Calculated properties

Formula; Space group; System; Functional; Remark; E_vac − E_CBM [eV]; measured
magnesium acetylide; I4/mmm, No. 139; (001) facet, thickness t = 5.6 Å; GGA-PBE; -; 3.6; -
ZrSnS4; P2/m, No. 10; atomically thin sheet, 1 layer thick; rSCAN; -; 6.3; -
sodium sulfide; Pnma, No. 62; (001) facet, thickness t = 12.5 Å; RPBE; -; 1.8; -
Pt2SSe3; P2/m, No. 10; atomically thin sheet, 1 layer thick; optB88-vdW; -; 4.7; -
LiSbO2; P4mm, No. 99; atomically thin sheet, 1 layer thick; HSE06@PBE; doubtful; 2.5; -
GeSi2; P3m1, No. 156; (11-20) facet, 3.9-Å-thick slab passivated with hydrogen; GGA-PBE; -; 2.9; -
wurtzite aluminum nitride; -; (10-10) facet, thickness t = 8.1 Å; HSE; -; 2.7; AlN (P63mc): electron affinity 1.9 eV
MgZnSSe; P3m1, No. 156; (11-20) facet, thickness t = 4.0 Å; HSE06@PBE; -; 3.0; -
InAlPAs; R3m; (11-20) surface, 6.2 Å film; GGA-PBE; -; 4.7; -
ZrO2; -; (100) film, about 10 Å thick, with Se for the outermost O; GGA-PBE; -; 5.0; -
KMgAs; P6_3mc, No. 186; (11-20) facet, thickness t = 6.7 Å; revTPSS; -; 2.8; -
MgTaNbO6; P-42_1m, No. 113; (100) facet, thickness t = 4.7 Å; HSE06@PBE; -; 4.2; -
Sn3S2O4; -; sheet; GGA-PBE; -; 4.6; -
B4N3P; R-3m, No. 166; atomically thin sheet, N = 5 layers; PBE+D3; doubtful; 3.2; -
PbCaH4; Pmn2_1, No. 31; (100) facet, thickness t = 9.0 Å; GGA-PBEsol; -; 2.5; -
SnGe2N4; P2_1/m, No. 11; (010) facet, thickness t = 6.4 Å; SCAN; -; 5.4; -